DFT results

We ran r2SCAN+rVV10 on C₁₀H₁₃NO₄ (space group P1̄) and found that its mean Bader atomic volume of carbon is 8.1 Å³, its mean Bader atomic volume of hydrogen is 5.9 Å³, its mean Bader atomic volume of oxygen is 16.5 Å³ and its mean Bader atomic volume of nitrogen is 13.3 Å³.
We ran r2SCAN on YB₅O₉ (space group P2₁/c) and found that its mean Bader atomic volume of yttrium is 12.7 Å³, its mean Bader atomic volume of boron is 1.3 Å³ and its mean Bader atomic volume of oxygen is 13.2 Å³.
When BiNaS₂ (space group R3̄m) is calculated with r2SCAN, the mean Bader atomic volume of sodium is 9.5 Å³, the mean Bader atomic volume of bismuth is 21.7 Å³ and the mean Bader atomic volume of sulfur is 32.2 Å³.
We ran r2SCAN on Ba5(PO4)3Br (space group P63/m) and found that its mean Bader atomic volume of barium is 24.2 Å³, its mean Bader atomic volume of phosphorus is 2.9 Å³, its mean Bader atomic volume of oxygen is 16.4 Å³ and its mean Bader atomic volume of bromine is 32.4 Å³.
When La₈Sb₃AsTe₄ (space group R3̄m) is calculated with r2SCAN+rVV10, the mean Bader atomic volume of lanthanum is 24.5 Å³, the mean Bader atomic volume of antimony is 43.5 Å³, the mean Bader atomic volume of arsenic is 37.6 Å³ and the mean Bader atomic volume of tellurium is 43.7 Å³.
We ran r2SCAN on bcc Fe and found that its mean Bader atomic volume of iron is 11.8 Å³.
When Ti3Co (space group Pnma) is calculated with r2SCAN, the mean Bader atomic volume of titanium is 13.8 Å³ and the mean Bader atomic volume of cobalt is 20.2 Å³.
We ran r2SCAN on Sn₃Zn₄Sr (space group P4/mmm) and found that its mean Bader atomic volume of strontium is 21.4 Å³, its mean Bader atomic volume of zinc is 19.1 Å³ and its mean Bader atomic volume of tin is 29.9 Å³.
We ran r2SCAN on Ga₆La₅Ca (space group Cmmm) and found that its mean Bader atomic volume of calcium is 14.8 Å³, its mean Bader atomic volume of lanthanum is 24.8 Å³ and its mean Bader atomic volume of gallium is 29.7 Å³.
We ran r2SCAN on InRh₂CoB (space group P4/mmm) and found that its mean Bader atomic volume of cobalt is 11.6 Å³, its mean Bader atomic volume of rhodium is 16.4 Å³, its mean Bader atomic volume of indium is 15.4 Å³ and its mean Bader atomic volume of boron is 6.6 Å³.
We ran r2SCAN+rVV10 on RbCeTiSe4 (space group P21/m) and found that its mean Bader atomic volume of rubidium is 29.0 Å³, its mean Bader atomic volume of cerium is 21.6 Å³, its mean Bader atomic volume of titanium is 10.7 Å³ and its mean Bader atomic volume of selenium is 38.1 Å³.
When Rb2KFeF6 (space group Fm-3m) is calculated with r2SCAN+U, the mean Bader atomic volume of rubidium is 26.8 Å³, the mean Bader atomic volume of potassium is 17.3 Å³, the mean Bader atomic volume of iron is 7.1 Å³ and the mean Bader atomic volume of fluorine is 16.1 Å³.
We ran r2SCAN on Ga₆Pd₅Ca₃ (space group Pmmn) and found that its mean Bader atomic volume of calcium is 13.2 Å³, its mean Bader atomic volume of palladium is 22.5 Å³ and its mean Bader atomic volume of gallium is 17.2 Å³.
When CsPbPSe4 (space group P21/m) is calculated with r2SCAN+rVV10, the mean Bader atomic volume of cesium is 39.0 Å³, the mean Bader atomic volume of lead is 25.1 Å³, the mean Bader atomic volume of phosphorus is 14.3 Å³ and the mean Bader atomic volume of selenium is 34.9 Å³.
We ran r2SCAN+rVV10 on RaBrCl (space group Pnma) and found that its mean Bader atomic volume of radium is 30.1 Å³, its mean Bader atomic volume of bromine is 39.1 Å³ and its mean Bader atomic volume of chlorine is 30.2 Å³.
We ran r2SCAN on YbAl2Ge2 (space group P-3m1) and found that its mean Bader atomic volume of ytterbium is 16.8 Å³, its mean Bader atomic volume of aluminum is 9.0 Å³ and its mean Bader atomic volume of germanium is 34.6 Å³.
We ran r2SCAN+rVV10 on ZrSnSe3 (space group Pnma) and found that its mean Bader atomic volume of zirconium is 13.4 Å³, its mean Bader atomic volume of tin is 26.5 Å³ and its mean Bader atomic volume of selenium is 31.9 Å³.
When PtFe₂Nb (space group P4/mmm) is calculated with r2SCAN, the mean Bader atomic volume of niobium is 12.8 Å³, the mean Bader atomic volume of iron is 11.7 Å³ and the mean Bader atomic volume of platinum is 19.2 Å³.
We ran r2SCAN on Zr2TiS4 (space group C2/m) and found that its mean Bader atomic volume of zirconium is 13.3 Å³, its mean Bader atomic volume of titanium is 10.4 Å³ and its mean Bader atomic volume of sulfur is 24.7 Å³.
We ran r2SCAN on NbO₂ (space group P2/c) and found that its mean Bader atomic volume of oxygen is 12.3 Å³.
We ran r2SCAN on Ir₆CoFe (space group P4/mmm) and found that its mean Bader atomic volume of iron is 8.9 Å³, its mean Bader atomic volume of cobalt is 9.2 Å³ and its mean Bader atomic volume of iridium is 15.2 Å³.
We ran r2SCAN on RuMg₄Y₉ (space group P6₃/mmc) and found that its mean Bader atomic volume of yttrium is 25.6 Å³, its mean Bader atomic volume of magnesium is 30.2 Å³ and its mean Bader atomic volume of ruthenium is 39.1 Å³.
When Zn₂SiTe₄ (space group I4̄2m) is calculated with r2SCAN+rVV10, the mean Bader atomic volume of zinc is 17.0 Å³, the mean Bader atomic volume of silicon is 16.4 Å³ and the mean Bader atomic volume of tellurium is 39.5 Å³.
When BaCa4Au5 (space group P4/mmm) is calculated with r2SCAN, the mean Bader atomic volume of barium is 26.1 Å³, the mean Bader atomic volume of calcium is 13.9 Å³ and the mean Bader atomic volume of gold is 33.5 Å³.
We ran r2SCAN on TlInMo2O8 (space group Pnma) and found that its mean Bader atomic volume of thallium is 30.1 Å³, its mean Bader atomic volume of indium is 11.5 Å³, its mean Bader atomic volume of molybdenum is 11.0 Å³ and its mean Bader atomic volume of oxygen is 16.7 Å³.
When BaAgScTe3 (space group P21/m) is calculated with r2SCAN+rVV10, the mean Bader atomic volume of silver is 20.9 Å³, the mean Bader atomic volume of barium is 28.2 Å³, the mean Bader atomic volume of scandium is 12.0 Å³ and the mean Bader atomic volume of tellurium is 41.7 Å³.
When LaScIr2Al (space group I-4m2) is calculated with r2SCAN, the mean Bader atomic volume of lanthanum is 21.4 Å³, the mean Bader atomic volume of scandium is 10.6 Å³, the mean Bader atomic volume of iridium is 30.5 Å³ and the mean Bader atomic volume of aluminum is 8.5 Å³.
When BiCaBa₂O₆ (space group Fm3̄m) is calculated with r2SCAN, the mean Bader atomic volume of barium is 24.5 Å³, the mean Bader atomic volume of calcium is 10.7 Å³, the mean Bader atomic volume of bismuth is 11.7 Å³ and the mean Bader atomic volume of oxygen is 15.1 Å³.
When CuMnSb₂ (space group P3̄m1) is calculated with r2SCAN, the mean Bader atomic volume of manganese is 13.0 Å³, the mean Bader atomic volume of copper is 14.1 Å³ and the mean Bader atomic volume of antimony is 26.9 Å³.
We ran r2SCAN on SrMg3In2 (space group C2/m) and found that its mean Bader atomic volume of strontium is 23.0 Å³, its mean Bader atomic volume of magnesium is 11.0 Å³ and its mean Bader atomic volume of indium is 54.6 Å³.
We ran r2SCAN+rVV10 on InMnBa₂Te₅ (space group Cmc2₁) and found that its mean Bader atomic volume of barium is 28.7 Å³, its mean Bader atomic volume of manganese is 15.4 Å³, its mean Bader atomic volume of indium is 23.1 Å³ and its mean Bader atomic volume of tellurium is 43.9 Å³.
We ran r2SCAN on Sn₂Nb₃Ti₃ (space group Pmm2) and found that its mean Bader atomic volume of titanium is 13.1 Å³, its mean Bader atomic volume of niobium is 19.2 Å³ and its mean Bader atomic volume of tin is 25.3 Å³.